BaTaAsO₆ (P312, No. 149) / r2SCAN meta-GGA / first-neighbor distance r(As–O): 1.85 Å / first-neighbor distance r(Ta–O): 1.99 Å / first-neighbor distance r(Ba–O): 2.71 Å